NaBrO2·3H2O in P-1 / r²SCAN+rVV10 / abs(CQ) for Br: 795 MHz / frequency of the uppermost Br NQR line: 407 MHz
lithium cerium oxide (Li4CeO4) in Cmcm / DFT (r2SCAN) / electric field gradient (EFG) Vzz at cerium nuclei: 30.8 ×10²¹ V/m² / EFG asymmetry (Ce): 0.12
AgMnVO4 in Pnma / r²SCAN+U / net spin moment: 0.00 Bohr magnetons per atom
strontium palladium tin boride (Sr2Pd6SnB) in R-3m / DFT (r2SCAN) / abs(CQ) for Pd: 89.0 MHz / frequency of the uppermost Pd NQR line: 25.5 MHz / electric field gradient (EFG) Vzz at tin nuclei: -22.8 ×10²¹ V/m² / EFG asymmetry (Sn): 0.00 / electric field gradient (EFG) Vzz at boron nuclei: 0.09 ×10²¹ V/m² / EFG asymmetry (B): 0.00